Computed values

Calculations on the gas-phase addition CrO2Cl2 + H2 → Cr(OH)2Cl2 with ωB97X-D3(BJ) yield a Hirshfeld charge on the Cr in the first reactant of 0.70 e, a H-H distance (reacting bond in the second reactant) of 0.76 Å and a H-H Mayer bond order (reacting bond in the second reactant) of 1.00.